DFT results

Compound  System  Method  Remark  Core-level Cu 2p3/2 binding energy (from the Fermi level, calibrated to one measured line) [eV]  Core-level Cu 2p3/2 binding-energy shift (relative to the substrate's own line) [eV]  Initial-state part of the Cu 2p3/2 shift (relative to the substrate's own line) [eV]  Final-state (screening) part of the Cu 2p3/2 shift (relative to the substrate's own line) [eV]
adsorbate-free Cu (111) facet  surface Cu atom (bonded to 9 Cu, and to Mo of the adsorbate; 0.1 Å below the adsorbate-free surface's top heavy atom) beside intact adsorbed MoOCl4, at a coverage of 1.14/nm²  r2SCAN ΔSCF on r2SCAN+rVV10 geometries  its lab check passed, but had no case like this; at best metastable, as a reacted form is lower  932.83  0.02  -0.26  0.28